DFT results

1. α-cristobalite SiO₂(101) surface with 4.9 single silanol groups per nm², band of the O-H stretch of weakly hydrogen-bonded OH bonded to Si (the lower in wavenumber of 2 such; 2 modes per cell) at the reacting site before the step O-H* + SiPh(OMe)3 → O-SiPh(OMe)2* + MeOH, simulation cell of 1.6 nm²: r2SCAN+rVV10 (remark: such values missed their lab check in r2SCAN+rVV10) harmonic wavenumber (intensity-weighted mean) 3697 cm-1, harmonic wavenumber with D in place of H 2693 cm-1